| formula | symmetry | theory | calculated band gap [eV] |
|---|---|---|---|
| As1 B4 P1 Sb2 | Pm | HSE06+D3(BJ) | 1.14 |